Simulation summary

We ran MACE-MPA-0 (machine-learned potential) on zircon-type ScPO4 in I41/amd (+1.6% uniaxial strain along [100]) and found that its strain energy is 1.564 meV per atom and its uniaxial tensile stress (negative in compression) is 2.776 GPa. When rock-salt CdO (-1% (110) biaxial strain) is calculated with DFT (r2SCAN), the strain energy is 1.759 meV per atom and the average of the two in-plane principal stresses (tension taken as positive) is -2.175 GPa. When trigonal MgPbSnTe3 in No. 156 ([0001] axis strained uniaxially by +3%) is calculated with DFT (r2SCAN), the strain energy is 4.336 meV per atom and the uniaxial tensile stress (negative in compression) is 1.505 GPa. When tetragonal Ta4Os2NiPdSn4 in No. 82 (+1.5% (001) biaxial strain) is calculated with DFT-PBEsol, the strain energy is 7.134 meV per atom and the average of the two in-plane principal stresses (tension taken as positive) is 3.939 GPa. We ran rev-vdW-DF2 on trigonal In2B4PSb5 in No. 156 (-1.5% (0001) biaxial strain) (remark: doubtful) and found that its strain energy is 1.993 meV per atom. We ran SevenNet-l3i5+D3(BJ) (machine-learned potential) on monoclinic CdSbO2F in No. 11 ([010] axis strained uniaxially by +1%) and found that its strain energy is 0.410 meV per atom and its uniaxial tensile stress (negative in compression) is 0.849 GPa. We ran GFN1-xTB (tight binding) on SnPb4Se5 in R-3m (+1.2% uniaxial strain along [1-100]) and found that its strain energy is 0.686 meV per atom and its uniaxial tensile stress (negative in compression) is 0.728 GPa. We ran PET-OMAD-S (machine-learned potential) on chalcopyrite MgSiP2 ([100] axis strained uniaxially by +0.5%) and found that its strain energy is 0.130 meV per atom and its uniaxial tensile stress (negative in compression) is 0.369 GPa. When tetragonal Dy2CuGa in No. 123 ([001] axis strained uniaxially by -2.25%) is calculated with SevenNet-l3i5 (machine-learned potential) (remark: not the ground state), the strain energy is 1.754 meV per atom and the uniaxial tensile stress (negative in compression) is -1.162 GPa. We ran DFT-PBEsol on Fe13Ge3 in Pm-3m (-3% uniaxial strain along [111]) (remark: doubtful) and found that its strain energy is 12.10 meV per atom. We ran Stillinger-Weber (force field) on orthorhombic CdHg4SeTe4 in No. 44 (-2% (001) biaxial strain) and found that its strain energy is 4.470 meV per atom and its average of the two in-plane principal stresses (tension taken as positive) is -1.104 GPa. We ran PET-OMAD-S (machine-learned potential) on trigonal BaCd2P2 in No. 164 (+1.5% (11-20) biaxial strain) and found that its strain energy is 3.742 meV per atom and its average of the two in-plane principal stresses (tension taken as positive) is 1.581 GPa.